First-principles data

Task: estimate the r²SCAN result for manganese substituted for silicon at the coincidence interface between silicon-terminated CoSi2(111) and tantalum-terminated WC-structured TaN(0001) (lowest-energy site, one solute atom per 0.86 nm², 7:12 surface unit cell match, twist angle 10.9°, TaN strain -2.2% and -2.2%) (remark: an idealized interface, with no sites tried inside the TaN).
Answer: minimum Mn-Co distance from the solute 2.38 Å, minimum Mn-Si distance from the solute 2.57 Å, Bader charge of the Mn solute 0.70 e, m_Hirshfeld of the Mn solute 3.39 Bohr magnetons and Voronoi polyhedral volume of the Mn solute atom 14.0 Å3